Calculated properties

According to PBEsol on HSE06 geometries, Ga on Al's site next to a vacancy of N in wurtzite AlN in P63mc (charge 0, spin 1/2, about C1 symmetry, nucleus: Ga with 3 N at 1.97 to 2.00 Å, part of the defect and with the most spin) (remark: the sign means little, as η is near 1) has a CQ(⁶⁹Ga) of 8.33 MHz.
According to HSE06 on r²SCAN geometries, a Zn atom (with a share of the trapped electrons; neighbours O at 1.95 and 1.97 Å; H at 1.61 Å; nearest metal In at 2.63 Å; 1.61 Å from the defect) at an O vacancy holding one H (charge -1; as H on metal; the missing O was bonded to 2 In and 2 Zn; nearest metals Zn at 1.8 Å, Zn at 2.0 Å, In at 2.1 Å, In at 2.6 Å and Zn at 3.8 Å) in amorphous InGaZnO4 (remark: such values missed their lab check; a learned potential made the glass; it may ionize in a larger cell; metals trap two of the electrons, and in HSE06 such forms are almost never as stable as charge +1) has a ⁶⁷Zn quadrupole coupling constant (C_Q) of 29.3 MHz and an asymmetry parameter η of the electric field gradient tensor of 0.35.
At the r²SCAN on r²SCAN+rVV10 geometries level, the reaction Si-OH + H2S → Si-SH + H2O of one molecule with one Si-OH bond in SiO2 glass with six Si atoms per OH group (represented by Si36O75H6) (cleavage of one 1.61 Å bond chosen for a low-lying transition state, between an attacked Si bonded to 4 O and a leaving O bonded to 1 H and 1 Si with a bond angle of 125°) (remark: not checked against measurements; the glass is a bond-switching model) shows a pre-reactive complex energy relative to the separated reactants (free molecule and empty glass) of -0.11 eV.
At the optB88-vdW//rev-vdW-DF2 level, Si2H6* → SiH3SiH2* + H* on Ru(0001) precovered with 5.9 Cl/nm² (1.02 nm² surface supercell) (remark: the same calculation in rev-vdW-DF2 missed its lab check on clean surfaces' barriers; an adsorbate has partly split; it may split as it lands) shows a forward activation barrier from the adsorbed reactant of 0.04 eV.
At the r2SCAN level, interstitial H near the interface of Si3N4 on the polar faces of Al0.25Ga0.75N (2.0 Å into the amorphous Si3N4 from interface 2, the N face, (000-1), of Al0.25Ga0.75N against Si3N4, bonded to 1 N at charge +1, bonded to 1 N at charge -1, Fermi level at the VBM of Al0.25Ga0.75N, against H2 molecules) (remark: one site in one model; the defect moves or rebonds away from this site; not checked against measurements) shows an E_form(q = +1) of -2.95 eV.
According to RPBE + harmonic transition-state theory on rescaled r²SCAN geometries and vibrations, diffusion of interstitial I in Al3Ni2 in P-3m1, no. 164 (stable site: I in place of Al, Al pushed out, slowest path inside the (001) plane) (remark: not checked against measurements; the lowest interstitial has a host atom off its site, which may take a high barrier to reach; in the undisturbed crystal it would dissolve less, bind to vacancies much more strongly and perhaps move faster; one saddle of the network is mostly a move of host atoms, with an assumed prefactor; most of the impurity would be trapped at vacancies, so a measured diffusivity would be lower; reaching this path from the most stable site may cost more) has a log₁₀[D(100 °C)/(m² s⁻¹)] of -22.9, a log₁₀[D(400 °C)/(m² s⁻¹)] of -16.0, a log₁₀[D(800 °C)/(m² s⁻¹)] of -12.8, an Arrhenius activation energy Ea of diffusion at 400 °C of 1.14 eV and a log₁₀[D₀/(m² s⁻¹)] at 400 °C of -7.4.
At the HSE06-D3(BJ) on r²SCAN+rVV10 geometries level, the ZrSe2/CdCl2 heterostructure (ZrSe2 bottom, CdCl2 top), layers parallel, midway between AbC AbC and AbC BcA stacking (anion positions in capital letters, lowest plane first, strained to remove the lattice mismatch) (remark: not checked against measurements) shows an out-of-plane potential difference (top minus bottom, in vacuum) of 46.9 mV.
According to r2SCAN, Cd on Mg's site in rutile MgF2 in P42/mnm has a Bader charge on Cd for defect charge state q = 0 of 1.52 e and a Bader charge on Cd for defect charge state q = -2 of 0.22 e.